Ca2VO3 (Immm), +1.6% uniaxial strain along [010] / vdW-DF-cx / largest atomic spin magnetic moment: 2.496 μ_B
Ba₄SeS₂Te (Pmmm, no. 47) / PET-MAD-S 1.6 (machine-learned potential) (remark: without LO-TO splitting) / maximum zone-center phonon frequency (no LO-TO splitting): 201 cm⁻¹
TeN₂ (Fd3̄m, no. 227) / HSE06 (remark: doubtful) / computed minimum vertical band gap: 0.754 eV
BaNi2Si (Pmmn) / PBEsol / wavenumber of the lowest-lying optical phonon at the Brillouin zone centre (negative if imaginary): 52.43 cm⁻¹ / λ: 0.263 / mean free path of electrons at 300 K: 9.357 nm
TaPd₂Al (P4/mmm, no. 123), (001)-plane biaxial strain: +1% / HSE06 (remark: without LO-TO splitting) / maximum zone-center phonon frequency (no LO-TO splitting): 284 cm⁻¹
ordered Mg₀.₂₅Cd₀.₇₅Se (P4̄3m, no. 215), at the lattice parameters of MgCd₃S₄ / PBEsol+D3(BJ) / computed energy gap: 1.5 eV
Zn₂SnSiO₆ (R3, no. 146), (112̄0)-plane biaxial strain: +2.4% / HSE06 / computed minimum vertical band gap: 3.640 eV
SrAuP (P6̄m2, no. 187) / r2SCAN (remark: without LO-TO splitting) / maximum zone-center phonon frequency (no LO-TO splitting): 212 cm⁻¹
InGa₄Al₃N₈ (R3m, no. 160) / r2SCAN+rVV10 (remark: doubtful: it includes the strain energy of another functional's geometry) / heat of formation: -0.9 eV per atom
RhNiSi4 (R-3m) / r2SCAN / bulk modulus B0: 171 GPa
hexagonal close-packed palladium / r2SCAN / electronic density of states near the Fermi level (within about 0.4 eV): 1.825 states/eV per atom / direction-averaged Drude plasma frequency: 6.765 eV / bare c-axis plasma frequency ωp,c: 6.553 eV / direction-averaged ρλ: 4.291 10⁻¹⁶ Ω m² / basal-plane ρλ: 3.988 10⁻¹⁶ Ω m² / ρλ figure of merit for c-axis transport: 5.062 10⁻¹⁶ Ω m² [experimental value: Pd (Fm-3m): plasma energy = 5.5 eV, plasma energy = 6.5 eV (crystalline, Drude fit)]
CsPSSe₂ (Immm, no. 71), -1.6% [100] uniaxial strain / HSE06 (remark: without LO-TO splitting) / maximum zone-center phonon frequency (no LO-TO splitting): 529 cm⁻¹